Compound & System & Method & Remark & Result \\
\hline
F on O's site in amorphous In-Ga-Zn oxide (In:Ga:Zn = 3:1:1) & at an O site originally bonded to Ga at 1.86 Å, Zn at 2.06 Å, In at 2.34 Å, In at 2.48 Å, Fermi level at the conduction band minimum, against ½F2 and ½O2 & HISS & a learned potential made the glass; not checked against measurements; one site in one model & formation energy (charge +1) -1.51 eV; formation energy (charge -1) 0.40 eV \\
cyclo[CH2CHCHCHCHCH] adsorbed on Si-terminated C54-TiSi2(111) & - & rev-vdW-DF2 & this method missed its lab check & formation energy (against CH4(g) and H2(g)) 6.16 eV \\